silicon carbide (P3m1), silicon-site zinc (site 4 of 5), 1 out of 20 by LDA (remark: doubtful: it includes the strain energy of another functional's geometry) => substitution energy 4.42 eV
(100) KNa2P surface (Pmmn), 4.9 Å thin film by HSE12 (remark: doubtful: it includes the strain energy of another functional's geometry) => surface energy 0.36 J/m²
MoPt2Si3 (Pmc21), silicon-site indium (next to 1 Mo, 5 Pt and 2 Si), 1 out of 12 by MACE-MPA-0 (machine-learned potential) => substitution energy 1.13 eV
hexagonal gallium(II) sulfide by PBE0 => calculated widest gap near the Fermi level 3.082 eV, calculated gap between filled and empty levels 3.082 eV [experimental value: band gap 2.59 eV (hexagonal, indirect)]
AgAlSiSe4 (I-4), silver-site zinc, 1 out of 5 by r²SCAN => calculated widest gap near the Fermi level 2.028 eV, calculated gap between filled and empty levels 0.000 eV
Ca3Ni2Zn2Sb4 (P-3m1), Hg substituting for Zn, 1 in 6 by HSE => substitution energy 0.59 eV
(10-10) CaVGe3 surface (P63/mmc), 5.3 Å thin film by HSE => work function 4.01 eV
W3Mo2S10 (Cm) by rVV10 => volume 18.5 Å³ per atom
MgAgCuIn (F-43m), indium-site gold, 1 out of 8 by GGA-PBEsol => density of states within about 0.4 eV of the Fermi level 0.227 states/eV per atom
In2Al3P4Sb (R3m), (11-20) surface, 8.2 Å film by HSE => electron affinity 3.88 eV
Ni3CuO (Pm-3m) by r²SCAN => density of states within about 0.4 eV of the Fermi level 1.008 states/eV per atom
(11-20) barium nickelate surface (P63mc), 5.6 Å thin film by HSE => electron affinity 3.05 eV
ScBiSb2Se6, sheet by LDA (remark: doubtful) => ionization potential 5.57 eV
Mg2Zr2Zn, film with its surfaces parallel to the (001) planes, slab thickness of about 10 Å, indexed in the ordered cell, Mg atoms nearest the surface replaced with Hg by HISS+SOC => density of states within about 0.2 eV of the Fermi level 0.526 states/eV per atom
(110) Sc2RuNi surface (Fm-3m), 8.9 Å thin film by HSE => density of states within about 0.2 eV of the Fermi level 0.504 states/eV per atom
(001) Rh4Co surface (C2/m), 16.8 Å thin film by SevenNet-l3i5 (machine-learned potential) => surface energy 1.58 J/m²